ωB97X-D3(BJ) gives the transition state of the gas-phase protolysis MoCp2Cl2 + N2H4 → Mo(NH2NH)Cp2Cl + HCl (step 1 of the 2-step singlet mechanism) a magnitude of the imaginary vibrational frequency of 192 cm⁻¹ and a sum of Hirshfeld charges on the atoms of the first reactant of -0.01 e.

ωB97M-V/C-PCM//B3LYP-D4 with no outer waters and a literature proton hydration energy predicts that the acid dissociation [Bi(C2HO4)(H2O)6]²⁺ ⇌ [Bi(C2O4)(H2O)6]⁺ + H⁺ in water (ligand, in any protonation state: oxalate) (remark: the same calculation in ωB97M-V/SMD missed its lab check) has an acid dissociation constant (pKa) at 25 °C of -8.7.

rev-vdW-DF2 gives P on N's site beside a vacancy of N in free-standing monolayer h-BN (remark: depends on the cell's size; not checked against measurements) an Eb (neutral defects, energy cost of separating the pair) of 1.15 eV.

HSE06 hybrid DFT predicts that interstitial O atom in the vicinity of the a-HfO2/a-InGaZnO4 interface (amorphous InGaZnO4 side of interface no. 2, distance 5.9 Å, bonding environment (1 In, 1 O, 1 Zn) for q = 0 and (1 Ga, 1 In, 1 Zn) for q = -2) (remark: one site in one model; the glass itself may hold the carrier; its depth differs with its charge; this method missed its lab check) has a (0/-2) charge transition level above the a-InGaZnO4 VBM of 1.89 eV, a depth of the (0/-2) defect level below the conduction band edge of amorphous InGaZnO4 of 0.73 eV, a (0/-2) charge transition level above the a-HfO2 VBM of 1.33 eV and a depth of the (0/-2) defect level below the conduction band edge of amorphous HfO2 of 4.22 eV.

DD-PBE0 on HSE06 geometries predicts that the Sc(Hf)–W(Hf) center in m-HfO2 (charge -1, spin 1, about C1 symmetry, nucleus: O with 3 Hf at 2.13 to 2.26 Å and 1 W at 2.16 Å, 2.16 Å from the atom with the most spin) has a Fermi contact hyperfine coupling a_iso of ¹⁷O of -0.23 MHz, a ¹⁷O dipolar hyperfine coupling T (A∥ = a_iso + 2T) of -2.48 MHz, a quadrupolar coupling constant χ of oxygen-17 of -1.79 MHz and a ∫(ρ↑ − ρ↓) dV over the atom's Voronoi cell of 0.055 electrons.

RPBE-D3//r2SCAN+rVV10 predicts that Sn(NMe2)4 adsorbed on fluorinated rutile SnO2(110), with 4.7 terminal F and 4.7 bridging F per nm² (undissociated, 0.78 molecules/nm²) (remark: not checked against measurements; the gap nearly closes, so it's sensitive to the cell and method; depends on the slab's thickness; at best metastable, as a reacted form is lower in r2SCAN+rVV10) has an E_ads (negative for stable adsorption) of -1.97 eV.

HSE06 on r2SCAN geometries gives interstitial He at the Si core of the basal 90° Shockley partial in SiC in P6_3mc, No. 186 (4H polytype, Burgers vector 1/3⟨1-100⟩, line along ⟨11-20⟩, glide plane (0001), core structure: glide set, with the double-period reconstruction, one defect per 12.3 Å of line) (remark: the same calculation in r2SCAN missed its lab check in Si) a defect–dislocation binding energy at EF = EV + 0.6 eV, positive for attraction of 0.57 eV and a defect–dislocation binding energy at EF = EV + 2.91 eV, positive for attraction of 0.57 eV.

ωB97M-V/C-PCM//B3LYP-D4 gives the cleavage of the Si–N bond of the silicon nitride cluster model SiF3-NHSi(OH)3 by H3PO4 in aqueous solution (plus 3 explicit H2O, etchant conc. 1 M, proceeding associatively) (remark: this method missed its lab check) a complexation free energy at 25 °C (reactant complex minus separated reactants) of 20.6 kJ/mol, a Gibbs free energy of the first intermediate (adduct) relative to the separated reactants at 25 °C of 4.0 kJ/mol, a Gibbs energy ΔG of transition state 2 (transfer of hydrogen) relative to the infinitely separated reactants at 25 °C of 41.3 kJ/mol, a G_rel of intermediate 2 (adduct, 25 °C, reference: reactants at infinite separation) of -12.0 kJ/mol, a G(TS3, Si-O forming) − G(separated reactants) at 25 °C of 7.0 kJ/mol and a free energy of adduct intermediate IM3 with respect to the isolated reactants at 25 °C of -22.1 kJ/mol.

DFT (PBEsol) gives the band of the O-H stretch of weakly hydrogen-bonded OH bonded to Si (the lower in wavenumber of 2 such; 2 modes per cell) at the reacting site before the step O-H* + SiMe3Cl → O-SiMe2Cl* + CH4 on α-cristobalite SiO2(101) with 4.9 single silanols per nm² (1.6 nm² cell) (remark: not checked against measurements; rough, from few k-points) an in-plane IR intensity per cell (x + y) of 1100 km/mol.

binary-encounter-Bethe (BEB) theory on G0W0 levels//ωB97X-D3(BJ) gives gaseous SnFCl3 (name: trichlorofluorotin) (remark: this method missed its lab check) a peak value of the total electron ionisation cross-section Q_ion of 13.5 Å².

r2SCAN+rVV10 predicts that calcium-doped HfO2 in the polar Pca2_1 phase, Ca on 6.25% of cation sites with compensating V_O on 3.12% of O sites ((001) layer under equibiaxial strain of 0%, one Hf30Ca2O62 special quasi-random cell, domain-wall-free switching with interchange of spacer and polar sublayers) (remark: not checked against measurements) has a polarisation switching barrier of 71.5 meV per formula unit, a ΔE between final and initial polarization states, E_final − E_initial, with dopants kept on their original sites of 44.2 meV per formula unit and a half the switched polarization along c of 47.0 μC/cm².

r2SCAN meta-GGA predicts that InN (P63mc) with C on 6.25% of the In sites (2.0×10²¹ cm⁻³) (periodic array of neutral dopants, at the undoped r2SCAN lattice, site symmetry m, no spin-orbit coupling) (remark: not checked against measurements; the host is distorted throughout the cell; one dopant per cell can't show mixed charge states) has a free-electron density normalized to the dopant density (n/N_dop) of 1.

ωB97M-V/SMD//B3LYP-D4 with no outer waters and a literature proton hydration energy predicts that the formation of neutral [Ca(C2H3O2)(OH)(H2O)4] plus H2O and H⁺ from the [Ca(C2H3O2)(H2O)6]⁺ cation in water (ligand, in any protonation state: acetate) (remark: this method missed its lab check; the method's mean absolute error on like measurements is 4.1 log units) has an acid dissociation constant (pKa) at 25 °C of 15.4 and a standard free energy of reaction (ΔG°_r, 25 °C) of 87.8 kJ/mol.

RPBE on r2SCAN geometries predicts that dissolved Pd in TaC in Fm-3m (rich limits set by the pure elements or spontaneous vacancies, ignoring other compounds) (remark: the same calculation in r2SCAN missed its lab check) has an equilibrium activation energy for diffusion by the C vacancy mechanism, relative to its most stable site (Ta-rich limit) of 2.93 eV and an activation energy for C-vacancy-mediated diffusion at equilibrium under C-rich conditions, referenced to the most stable site of 4.02 eV.

r2SCAN+rVV10 gives the reaction Mg-O + NH3 → Mg-NH2 + H-O of one molecule with one Mg-O bond in amorphous MgSiO3 (at one 2.09 Å bond picked as typical, with the attacked Mg bonded to 5 O, and the leaving O to 1 Si and 3 Mg at angles of 91°, 95° and 104° to the bond) (remark: barely checked against measurements; a learned potential made the glass; other bonds change too; probably about 0.2 eV too low, to judge by coupled cluster on molecules; the search is unsure in glasses with a metal; includes the molecule's move from another atom, where it may react more easily; a higher saddle may lie on the way) a transition-state energy above the molecule's lowest state beside the bond of 0.57 eV.

RPBE//rev-vdW-DF2 gives O3 on the (111) face of rhodium precovered by N,N′-dimethylacetamidinate at 2.5 per nm² (1.57 nm² cell, Me-amd: N,N'-dimethylacetamidinate) (remark: the same calculation in rev-vdW-DF2 missed its lab check on clean surfaces; includes a transfer of charge that depends on the cell, and is probably overstated; an adsorbed state may be short-lived; only a state on top of the layer, and a chemisorbed one may have been missed; it may split as it lands) an adsorption energy (negative values indicate binding) of -0.84 eV.